Computed values

We ran r2SCAN+rVV10 on Co2Au2Se5 (P2/m, #10) and found that its formation energy per atom is -0.19 eV atom⁻¹.
When TiCN2 (R-3m, #166) is calculated with DFT-r2SCAN, the formation energy per atom is -0.54 eV atom⁻¹.
We ran DFT-r2SCAN on TiV4W3 (P-4m2, #115) and found that its formation energy per atom is -0.02 eV atom⁻¹.
We ran DFT-r2SCAN on Sc2GaB2 (P-3m1) and found that its formation energy per atom is -0.58 eV atom⁻¹.